First-principles data

Within HSE06 hybrid DFT, C on Si's site next to a vacancy of Si in 3C-SiC (space group F-43m) (in its lowest form at each charge) (remark: the spin is unsure; not checked against measurements) is found to have a formation energy relative to the unstrained crystal at -1.5% hydrostatic volume strain, defect charge 0 of -155 meV, a formation energy relative to the unstrained crystal at +1.5% hydrostatic volume strain, defect charge 0 of 135 meV, a change in defect formation energy at -2% biaxial strain in the (001) plane, most favorable orientation, charge state 0 of -424 meV, a change in defect formation energy at +2% biaxial strain in the (001) plane, most favorable orientation, charge state 0 of 53 meV, an E_form(ε = -1%) − E_form(ε = 0), uniaxial σ ∥ [110], q = 0, lowest-energy orientation of -110 meV and an E_form(ε = +1%) − E_form(ε = 0), uniaxial σ ∥ [110], q = 0, lowest-energy orientation of -3 meV.

A Ge–Si defect pair (Ge_Zr–Si_Zr) in monoclinic ZrO2 (energetically preferred configuration in each charge state) was studied in HSE06 hybrid DFT (remark: not checked against measurements), where its formation energy relative to the unstrained crystal at -1.5% hydrostatic volume strain, defect charge 0 equals -55 meV, its formation energy relative to the unstrained crystal at +1.5% hydrostatic volume strain, defect charge 0 equals 56 meV, its change in defect formation energy at -2% biaxial strain in the (001) plane for charge state 0 equals -592 meV, its change in defect formation energy at +2% biaxial strain in the (001) plane for charge state 0 equals 270 meV, its formation energy change ΔE_form of the defect in charge state 0 (uniaxial stress ∥ [100], -1% strain) equals 0 meV and its formation energy change ΔE_form of the defect in charge state 0 (uniaxial stress ∥ [100], +1% strain) equals -4 meV.

Within HSE06 hybrid DFT, a C–Lu defect pair (C_O–Lu_Hf) in monoclinic HfO2 (space group P2_1/c) (energetically preferred configuration in each charge state) (remark: the supercell may bias an open shell's anisotropy; not checked against measurements) is found to have a formation energy relative to the unstrained crystal at -1.5% hydrostatic volume strain, defect charge 0 of 150 meV, a formation energy relative to the unstrained crystal at +1.5% hydrostatic volume strain, defect charge 0 of -138 meV, a change in defect formation energy at -2% biaxial strain in the (001) plane for charge state 0 of 422 meV, a change in defect formation energy at +2% biaxial strain in the (001) plane for charge state 0 of -442 meV, a formation energy change ΔE_form of the defect in charge state 0 (uniaxial stress ∥ [100], -1% strain) of 95 meV and a formation energy change ΔE_form of the defect in charge state 0 (uniaxial stress ∥ [100], +1% strain) of -100 meV.

F on O's site next to Zn on Ga's site in β-Ga2O3 (space group C2/m) (in its lowest form at each charge) was studied in HSE06 hybrid DFT (remark: the supercell may bias an open shell's anisotropy; not checked against measurements), where its ΔE^f (q = +1, EF = Ev, hydrostatic, ΔV/V0 = -1.5%) equals 83 meV, its ΔE^f (q = +1, EF = Ev, hydrostatic, ΔV/V0 = +1.5%) equals -84 meV, its formation energy at -2% (001) biaxial strain relative to the unstrained crystal, charge state +1, Fermi level at the valence band maximum equals 214 meV, its formation energy at +2% (001) biaxial strain relative to the unstrained crystal, charge state +1, Fermi level at the valence band maximum equals -171 meV, its formation energy relative to the unstrained crystal at -1% strain under [100] uniaxial stress, charge +1, Fermi energy at the valence band edge equals 42 meV and its formation energy relative to the unstrained crystal at +1% strain under [100] uniaxial stress, charge +1, Fermi energy at the valence band edge equals -43 meV.

A Pt–H defect pair (Pt_Si–H_i) in Si (energetically preferred configuration in each charge state) was studied in HSE06 hybrid DFT, where its formation energy relative to the unstrained crystal at -1.5% hydrostatic volume strain, defect charge 0 equals 10 meV, its formation energy relative to the unstrained crystal at +1.5% hydrostatic volume strain, defect charge 0 equals -10 meV, its change in defect formation energy at -2% biaxial strain in the (001) plane, most favorable orientation, charge state 0 equals -83 meV, its E_form(ε = -1%) − E_form(ε = 0), uniaxial σ ∥ [110], q = 0, lowest-energy orientation equals -58 meV and its E_form(ε = +1%) − E_form(ε = 0), uniaxial σ ∥ [110], q = 0, lowest-energy orientation equals -47 meV.

A P–Si defect pair (P_Si–Si_Hf) in zircon-type HfSiO4 (energetically preferred configuration in each charge state) was studied in HSE06 hybrid DFT (remark: the supercell may bias an open shell's anisotropy; not checked against measurements), where its formation energy relative to the unstrained crystal at -1.5% hydrostatic volume strain, defect charge 0 equals -51 meV, its formation energy relative to the unstrained crystal at +1.5% hydrostatic volume strain, defect charge 0 equals 3 meV, its change in defect formation energy at +2% biaxial strain in the (001) plane for charge state 0 equals -73 meV, its E_form(ε = -1%) − E_form(ε = 0), uniaxial σ ∥ [100], q = 0, lowest-energy orientation equals -91 meV and its E_form(ε = +1%) − E_form(ε = 0), uniaxial σ ∥ [100], q = 0, lowest-energy orientation equals -43 meV.

Within HSE06 hybrid DFT, a Ca–Ca defect pair (Ca_La–Ca_La) in rhombohedral LaAlO3 (space group R-3c) (energetically preferred configuration in each charge state) (remark: rough, as the host's stress is far from linear; the supercell may bias an open shell's anisotropy; a charge isn't stable at this strain; not checked against measurements) is found to have a ΔE^f (q = +1, EF = Ev, hydrostatic, ΔV/V0 = -1.5%) of -62 meV, a ΔE^f (q = +1, EF = Ev, hydrostatic, ΔV/V0 = +1.5%) of 51 meV, a formation energy at +2% (001) biaxial strain relative to the unstrained crystal, charge state +1, Fermi level at the valence band maximum of -7 meV, an E_form(ε = -1%) − E_form(ε = 0), uniaxial σ ∥ [100], q = +1, EF = EV, lowest-energy orientation of 61 meV and an E_form(ε = +1%) − E_form(ε = 0), uniaxial σ ∥ [100], q = +1, EF = EV, lowest-energy orientation of 13 meV.

Ti replacing Zn in ZnTe (energetically preferred configuration in each charge state) was studied in HSE06 hybrid DFT (remark: not checked against measurements), where its ΔE^f (q = +1, EF = Ev, hydrostatic, ΔV/V0 = -1.5%) equals 57 meV, its ΔE^f (q = +1, EF = Ev, hydrostatic, ΔV/V0 = +1.5%) equals -54 meV, its ΔEf at -2% biaxial strain in the (001) plane, lowest-energy defect orientation, q = +1, EF = E_VBM equals 98 meV, its ΔEf at +2% biaxial strain in the (001) plane, lowest-energy defect orientation, q = +1, EF = E_VBM equals 9 meV, its E_form(ε = -1%) − E_form(ε = 0), uniaxial σ ∥ [110], q = +1, EF = EV, lowest-energy orientation equals 58 meV and its E_form(ε = +1%) − E_form(ε = 0), uniaxial σ ∥ [110], q = +1, EF = EV, lowest-energy orientation equals 4 meV.

Ir replacing In in InP (energetically preferred configuration in each charge state) was studied in HSE06 hybrid DFT, where its ΔE^f (q = +1, EF = Ev, hydrostatic, ΔV/V0 = -1.5%) equals -100 meV, its ΔE^f (q = +1, EF = Ev, hydrostatic, ΔV/V0 = +1.5%) equals 96 meV, its ΔEf at -2% biaxial strain in the (001) plane, lowest-energy defect orientation, q = +1, EF = E_VBM equals -165 meV, its ΔEf at +2% biaxial strain in the (001) plane, lowest-energy defect orientation, q = +1, EF = E_VBM equals 177 meV, its E_form(ε = -1%) − E_form(ε = 0), uniaxial σ ∥ [110], q = +1, EF = EV, lowest-energy orientation equals 9 meV and its E_form(ε = +1%) − E_form(ε = 0), uniaxial σ ∥ [110], q = +1, EF = EV, lowest-energy orientation equals 17 meV.

A Mn–O defect pair (Mn_Ga–O_N) in GaN (energetically preferred configuration in each charge state) was studied in HSE06 hybrid DFT (remark: the pair may not be bound; not checked against measurements), where its ΔE^f (q = +2, EF = Ev, hydrostatic, ΔV/V0 = -1.5%) equals 27 meV, its ΔE^f (q = +2, EF = Ev, hydrostatic, ΔV/V0 = +1.5%) equals -28 meV, its formation energy at -2% (001) biaxial strain relative to the unstrained crystal, charge state +2, Fermi level at the valence band maximum equals 243 meV, its formation energy at +2% (001) biaxial strain relative to the unstrained crystal, charge state +2, Fermi level at the valence band maximum equals 6 meV, its E_form(ε = -1%) − E_form(ε = 0), uniaxial σ ∥ [100], q = +2, EF = EV, lowest-energy orientation equals 79 meV and its E_form(ε = +1%) − E_form(ε = 0), uniaxial σ ∥ [100], q = +2, EF = EV, lowest-energy orientation equals 8 meV.

Within HSE06 hybrid DFT, a La–Y defect pair (La_Al–Y_Al) in sapphire (Al2O3) (energetically preferred configuration in each charge state) (remark: not checked against measurements) is found to have a formation energy relative to the unstrained crystal at -1.5% hydrostatic volume strain, defect charge 0 of 736 meV, a formation energy relative to the unstrained crystal at +1.5% hydrostatic volume strain, defect charge 0 of -720 meV, a change in defect formation energy at -2% biaxial strain in the (001) plane for charge state 0 of 2139 meV, a change in defect formation energy at +2% biaxial strain in the (001) plane for charge state 0 of -2001 meV, an E_form(ε = -1%) − E_form(ε = 0), uniaxial σ ∥ [100], q = 0, lowest-energy orientation of 345 meV and an E_form(ε = +1%) − E_form(ε = 0), uniaxial σ ∥ [100], q = 0, lowest-energy orientation of -380 meV.

A F–Ge defect pair (F_O–Ge_Y) in bixbyite Y2O3 (energetically preferred configuration in each charge state) was studied in HSE06 hybrid DFT (remark: the supercell may bias an open shell's anisotropy; not checked against measurements), where its ΔE^f (q = -1, EF = Ev, hydrostatic, ΔV/V0 = -1.5%) equals 105 meV, its ΔE^f (q = -1, EF = Ev, hydrostatic, ΔV/V0 = +1.5%) equals -113 meV, its ΔEf at -2% biaxial strain in the (001) plane, lowest-energy defect orientation, q = -1, EF = E_VBM equals 35 meV, its ΔEf at +2% biaxial strain in the (001) plane, lowest-energy defect orientation, q = -1, EF = E_VBM equals -292 meV, its E_form(ε = -1%) − E_form(ε = 0), uniaxial σ ∥ [110], q = -1, EF = EV, lowest-energy orientation equals -24 meV and its E_form(ε = +1%) − E_form(ε = 0), uniaxial σ ∥ [110], q = -1, EF = EV, lowest-energy orientation equals -71 meV.

Within HSE06 hybrid DFT, C on Si's site next to Mg on Si's site in α-quartz SiO2 (space group P3221) (in its lowest form at each charge) (remark: not checked against measurements) is found to have a ΔE^f (q = -2, EF = Ev, hydrostatic, ΔV/V0 = -1.5%) of -20 meV, a ΔE^f (q = -2, EF = Ev, hydrostatic, ΔV/V0 = +1.5%) of 15 meV, a formation energy at -2% (001) biaxial strain relative to the unstrained crystal, charge state -2, Fermi level at the valence band maximum of -24 meV, a formation energy at +2% (001) biaxial strain relative to the unstrained crystal, charge state -2, Fermi level at the valence band maximum of -22 meV, an E_form(ε = -1%) − E_form(ε = 0), uniaxial σ ∥ [100], q = -2, EF = EV, lowest-energy orientation of -51 meV and an E_form(ε = +1%) − E_form(ε = 0), uniaxial σ ∥ [100], q = -2, EF = EV, lowest-energy orientation of -62 meV.

Within DFT (PBEsol), Ru replacing Ta in rock-salt TaC (remark: not checked against measurements) is found to have a ΔEf at a hydrostatic volume change ΔV/V0 = -1.5% of -59 meV, a ΔEf at a hydrostatic volume change ΔV/V0 = +1.5% of 54 meV, a strain-induced change in formation energy, (001) biaxial strain of -2% of -157 meV, a strain-induced change in formation energy, (001) biaxial strain of +2% of 105 meV, a strain-induced shift in formation energy, uniaxial stress along [100], ε = -1% of -29 meV and a strain-induced shift in formation energy, uniaxial stress along [100], ε = +1% of 24 meV.

Within HSE06 hybrid DFT, a Mg–Zr defect pair (Mg_Sc–Zr_Sc) in C-type Sc2O3 (energetically preferred configuration in each charge state) (remark: not checked against measurements) is found to have a formation energy relative to the unstrained crystal at -1.5% hydrostatic volume strain, defect charge 0 of -1 meV, a formation energy relative to the unstrained crystal at +1.5% hydrostatic volume strain, defect charge 0 of -2 meV, a change in defect formation energy at -2% biaxial strain in the (001) plane, most favorable orientation, charge state 0 of -10 meV, a change in defect formation energy at +2% biaxial strain in the (001) plane, most favorable orientation, charge state 0 of -16 meV, an E_form(ε = -1%) − E_form(ε = 0), uniaxial σ ∥ [110], q = 0, lowest-energy orientation of -7 meV and an E_form(ε = +1%) − E_form(ε = 0), uniaxial σ ∥ [110], q = 0, lowest-energy orientation of -7 meV.

A Zn–Zr defect pair (Zn_Al–Zr_Al) in AlN (energetically preferred configuration in each charge state) was studied in HSE06 hybrid DFT (remark: not checked against measurements), where its formation energy relative to the unstrained crystal at -1.5% hydrostatic volume strain, defect charge 0 equals 240 meV, its formation energy relative to the unstrained crystal at +1.5% hydrostatic volume strain, defect charge 0 equals -234 meV, its change in defect formation energy at -2% biaxial strain in the (001) plane for charge state 0 equals 573 meV, its change in defect formation energy at +2% biaxial strain in the (001) plane for charge state 0 equals -589 meV, its E_form(ε = -1%) − E_form(ε = 0), uniaxial σ ∥ [100], q = 0, lowest-energy orientation equals 98 meV and its E_form(ε = +1%) − E_form(ε = 0), uniaxial σ ∥ [100], q = 0, lowest-energy orientation equals -108 meV.

A La–Y defect pair (La_Zr–Y_Zr) in HfZrO4 (space group Pc) (ordered alloy, lowest-energy configuration for each charge state) was studied in HSE06 hybrid DFT (remark: the pair may not be bound; not checked against measurements), where its ΔE^f (q = -2, EF = Ev, hydrostatic, ΔV/V0 = -1.5%) equals 446 meV, its ΔE^f (q = -2, EF = Ev, hydrostatic, ΔV/V0 = +1.5%) equals -423 meV, its formation energy at -2% (001) biaxial strain relative to the unstrained crystal, charge state -2, Fermi level at the valence band maximum equals 735 meV, its formation energy at +2% (001) biaxial strain relative to the unstrained crystal, charge state -2, Fermi level at the valence band maximum equals -659 meV, its formation energy relative to the unstrained crystal at -1% strain under [100] uniaxial stress, charge -2, Fermi energy at the valence band edge equals 54 meV and its formation energy relative to the unstrained crystal at +1% strain under [100] uniaxial stress, charge -2, Fermi energy at the valence band edge equals -51 meV.

A N–N defect pair (N_O–N_O) in MgO (energetically preferred configuration in each charge state) was studied in HSE06 hybrid DFT (remark: the supercell may bias an open shell's anisotropy; not checked against measurements), where its ΔE^f (q = +2, EF = Ev, hydrostatic, ΔV/V0 = -1.5%) equals 224 meV, its ΔE^f (q = +2, EF = Ev, hydrostatic, ΔV/V0 = +1.5%) equals -222 meV, its ΔEf at -2% biaxial strain in the (001) plane, lowest-energy defect orientation, q = +2, EF = E_VBM equals 430 meV, its ΔEf at +2% biaxial strain in the (001) plane, lowest-energy defect orientation, q = +2, EF = E_VBM equals -438 meV, its E_form(ε = -1%) − E_form(ε = 0), uniaxial σ ∥ [110], q = +2, EF = EV, lowest-energy orientation equals 78 meV and its E_form(ε = +1%) − E_form(ε = 0), uniaxial σ ∥ [110], q = +2, EF = EV, lowest-energy orientation equals -132 meV.

A Si–H defect pair (Si_As–H_i) in GaAs (energetically preferred configuration in each charge state) was studied in HSE06 hybrid DFT, where its formation energy relative to the unstrained crystal at -1.5% hydrostatic volume strain, defect charge 0 equals 64 meV, its formation energy relative to the unstrained crystal at +1.5% hydrostatic volume strain, defect charge 0 equals -62 meV, its change in defect formation energy at +2% biaxial strain in the (001) plane, most favorable orientation, charge state 0 equals -99 meV, its E_form(ε = -1%) − E_form(ε = 0), uniaxial σ ∥ [110], q = 0, lowest-energy orientation equals 14 meV and its E_form(ε = +1%) − E_form(ε = 0), uniaxial σ ∥ [110], q = 0, lowest-energy orientation equals -35 meV.

Within HSE06 hybrid DFT, a Cd–vacancy defect pair (Cd_Ga–V_Ga) in GaP (energetically preferred configuration in each charge state) (remark: the pair may not be bound; not checked against measurements) is found to have a ΔE^f (q = -4, EF = Ev, hydrostatic, ΔV/V0 = -1.5%) of -26 meV, a ΔE^f (q = -4, EF = Ev, hydrostatic, ΔV/V0 = +1.5%) of 5 meV, a ΔEf at -2% biaxial strain in the (001) plane, lowest-energy defect orientation, q = -4, EF = E_VBM of -426 meV, a ΔEf at +2% biaxial strain in the (001) plane, lowest-energy defect orientation, q = -4, EF = E_VBM of -598 meV, an E_form(ε = -1%) − E_form(ε = 0), uniaxial σ ∥ [110], q = -4, EF = EV, lowest-energy orientation of -262 meV and an E_form(ε = +1%) − E_form(ε = 0), uniaxial σ ∥ [110], q = -4, EF = EV, lowest-energy orientation of -142 meV.

Within HSE06 hybrid DFT, an Al–N defect pair (Al_La–N_O) in hexagonal La2O3 (space group P-3m1) (energetically preferred configuration in each charge state) (remark: not checked against measurements) is found to have a ΔE^f (q = -1, EF = Ev, hydrostatic, ΔV/V0 = -1.5%) of -22 meV, a ΔE^f (q = -1, EF = Ev, hydrostatic, ΔV/V0 = +1.5%) of -4 meV, a formation energy at -2% (001) biaxial strain relative to the unstrained crystal, charge state -1, Fermi level at the valence band maximum of -421 meV, a formation energy at +2% (001) biaxial strain relative to the unstrained crystal, charge state -1, Fermi level at the valence band maximum of 151 meV, an E_form(ε = -1%) − E_form(ε = 0), uniaxial σ ∥ [100], q = -1, EF = EV, lowest-energy orientation of -64 meV and an E_form(ε = +1%) − E_form(ε = 0), uniaxial σ ∥ [100], q = -1, EF = EV, lowest-energy orientation of 3 meV.

An Al–B defect pair (Al_Si–B_Si) in β-Si3N4 (space group P6_3/m) (energetically preferred configuration in each charge state) was studied in HSE06 hybrid DFT (remark: the pair may not be bound; not checked against measurements), where its ΔE^f (q = -2, EF = Ev, hydrostatic, ΔV/V0 = -1.5%) equals -51 meV, its ΔE^f (q = -2, EF = Ev, hydrostatic, ΔV/V0 = +1.5%) equals 43 meV, its formation energy at -2% (001) biaxial strain relative to the unstrained crystal, charge state -2, Fermi level at the valence band maximum equals -190 meV, its formation energy at +2% (001) biaxial strain relative to the unstrained crystal, charge state -2, Fermi level at the valence band maximum equals 104 meV, its E_form(ε = -1%) − E_form(ε = 0), uniaxial σ ∥ [100], q = -2, EF = EV, lowest-energy orientation equals -45 meV and its E_form(ε = +1%) − E_form(ε = 0), uniaxial σ ∥ [100], q = -2, EF = EV, lowest-energy orientation equals -4 meV.

Within HSE06 hybrid DFT, Ti replacing Zn in ZnSe (energetically preferred configuration in each charge state) (remark: not checked against measurements) is found to have a formation energy relative to the unstrained crystal at -1.5% hydrostatic volume strain, defect charge 0 of 52 meV, a formation energy relative to the unstrained crystal at +1.5% hydrostatic volume strain, defect charge 0 of -50 meV, a change in defect formation energy at -2% biaxial strain in the (001) plane, most favorable orientation, charge state 0 of 52 meV, a change in defect formation energy at +2% biaxial strain in the (001) plane, most favorable orientation, charge state 0 of -62 meV, an E_form(ε = -1%) − E_form(ε = 0), uniaxial σ ∥ [110], q = 0, lowest-energy orientation of 14 meV and an E_form(ε = +1%) − E_form(ε = 0), uniaxial σ ∥ [110], q = 0, lowest-energy orientation of -15 meV.

Within HSE06 hybrid DFT, a substitutional Fe atom in diamond (C) (energetically preferred configuration in each charge state) is found to have a ΔE^f (q = +1, EF = Ev, hydrostatic, ΔV/V0 = -1.5%) of 355 meV, a ΔE^f (q = +1, EF = Ev, hydrostatic, ΔV/V0 = +1.5%) of -346 meV, a ΔEf at -2% biaxial strain in the (001) plane, lowest-energy defect orientation, q = +1, EF = E_VBM of 881 meV, a ΔEf at +2% biaxial strain in the (001) plane, lowest-energy defect orientation, q = +1, EF = E_VBM of -605 meV, an E_form(ε = -1%) − E_form(ε = 0), uniaxial σ ∥ [110], q = +1, EF = EV, lowest-energy orientation of 231 meV and an E_form(ε = +1%) − E_form(ε = 0), uniaxial σ ∥ [110], q = +1, EF = EV, lowest-energy orientation of -151 meV.

Within HSE06 hybrid DFT, a La–vacancy defect pair (La_Ca–V_Ca) in fluorite CaF2 (energetically preferred configuration in each charge state) (remark: the supercell may bias an open shell's anisotropy; not checked against measurements) is found to have a formation energy relative to the unstrained crystal at -1.5% hydrostatic volume strain, defect charge 0 of 123 meV, a formation energy relative to the unstrained crystal at +1.5% hydrostatic volume strain, defect charge 0 of -129 meV, a change in defect formation energy at -2% biaxial strain in the (001) plane, most favorable orientation, charge state 0 of 177 meV, a change in defect formation energy at +2% biaxial strain in the (001) plane, most favorable orientation, charge state 0 of -354 meV, an E_form(ε = -1%) − E_form(ε = 0), uniaxial σ ∥ [110], q = 0, lowest-energy orientation of 24 meV and an E_form(ε = +1%) − E_form(ε = 0), uniaxial σ ∥ [110], q = 0, lowest-energy orientation of -53 meV.

A C–In defect pair (C_Ge–In_Ge) in Ge (energetically preferred configuration in each charge state) was studied in HSE06 hybrid DFT, where its ΔE^f (q = -1, EF = Ev, hydrostatic, ΔV/V0 = -1.5%) equals -118 meV, its ΔE^f (q = -1, EF = Ev, hydrostatic, ΔV/V0 = +1.5%) equals 112 meV, its ΔEf at -2% biaxial strain in the (001) plane, lowest-energy defect orientation, q = -1, EF = E_VBM equals -316 meV, its ΔEf at +2% biaxial strain in the (001) plane, lowest-energy defect orientation, q = -1, EF = E_VBM equals 6 meV, its E_form(ε = -1%) − E_form(ε = 0), uniaxial σ ∥ [110], q = -1, EF = EV, lowest-energy orientation equals -126 meV and its E_form(ε = +1%) − E_form(ε = 0), uniaxial σ ∥ [110], q = -1, EF = EV, lowest-energy orientation equals -3 meV.

A Na–H defect pair (Na_Zn–H_i) in cubic ZnS (energetically preferred configuration in each charge state) was studied in HSE06 hybrid DFT (remark: not checked against measurements), where its formation energy relative to the unstrained crystal at -1.5% hydrostatic volume strain, defect charge 0 equals 115 meV, its formation energy relative to the unstrained crystal at +1.5% hydrostatic volume strain, defect charge 0 equals -120 meV, its change in defect formation energy at -2% biaxial strain in the (001) plane, most favorable orientation, charge state 0 equals 112 meV, its change in defect formation energy at +2% biaxial strain in the (001) plane, most favorable orientation, charge state 0 equals -145 meV, its E_form(ε = -1%) − E_form(ε = 0), uniaxial σ ∥ [110], q = 0, lowest-energy orientation equals 12 meV and its E_form(ε = +1%) − E_form(ε = 0), uniaxial σ ∥ [110], q = 0, lowest-energy orientation equals -53 meV.